Computed values

PET-OMat-S (machine-learned potential) predicts that an Al$_{\mathrm{Pt}}$ center in rhombohedral PtHg$_{2}$GaPb$_{2}$ (space group #166) (1 out of 4) has a ΔE$_{sub}$ of 0.94 eV.
r²SCAN gives tetragonal RuIrSi$_{4}$ (space group #123) a density of states N(E) averaged over approximately E$_{F}$ ± 0.4 eV of 0.506 states/eV per atom.
r2SCAN+D3(BJ) gives rhombohedral Sc$_{3}$InGa$_{2}$N$_{6}$ (space group #146) a harmonic average of the effective mass of holes over crystal directions of 2.164 m_0, a G$_{VRH}$ of 58.28 GPa, an E$_{Hill}$ of 155.5 GPa, a frequency of the highest optical mode at Γ in the computed cell of 656.1 cm^-1, a mixing energy relative to ScInN$_{2}$ and ScGaN$_{2}$ in the P3m1 structure of -10.04 meV atom⁻¹ and a polycrystalline Poisson's ratio ν (Hill average) of 0.334.
r²SCAN gives a Li$_{\mathrm{Ge}}$ center in alpha-germanium(II) sulfide (25% Li doping) a computed HOMO-LUMO energy gap ΔE$_{HL}$ of 0.000 eV.
vdW-DF predicts that the monoclinic ordered Ga$_{0.5}$Al$_{1.5}$S$_{3}$(010) surface (space group #8) (film thickness 3.6 Å) has a computed smallest valence-to-conduction band gap at the same k-point of 1.677 eV.
GGA-PBEsol predicts that monoclinic Ni$_{3}$Te$_{4}$ (space group #12) (remark: doubtful) has a ΔH$_{f}$ of -0.25 eV per atom.
LDA predicts that AlIn2Ga2P5 (space group I-4m2) has an atomic volume of 21.8 Å3/atom.
MACE-MPA-0+D3(BJ) (machine-learned potential) gives rhombohedral ordered In$_{0.5}$Ga$_{1.5}$O$_{3}$ (space group #146) an atomic volume of 10.5 Å3/atom.
LDA gives In substituting for Ga (site 2 of 2) in Ga3AlAs4 (space group Pmm2) (1 in 12) a ΔE$_{sub}$ of 0.36 eV.
r2SCAN+rVV10 predicts that a nanosheet of rhombohedral Sn$_{2}$BiNbO$_{6}$ (space group #146) (2 ML) (remark: doubtful) has an electron affinity (EA) of 3.24 eV.
GGA-PBEsol gives a neutral V$_{\mathrm{Ta}}$ center in hexagonal TiTaSi$_{2}$ (space group #187) (cell size N$_{atoms}$ = 36) a density of states N(E) averaged over approximately E$_{F}$ ± 0.4 eV of 0.541 states/eV per atom.
SevenNet-l3i5 (machine-learned potential) predicts that monoclinic LaYNb$_{2}$O$_{8}$ (space group #5) has a G$_{VRH}$ of 40.12 GPa, an E$_{Hill}$ of 107.4 GPa and a polycrystalline Poisson's ratio ν (Hill average) of 0.338.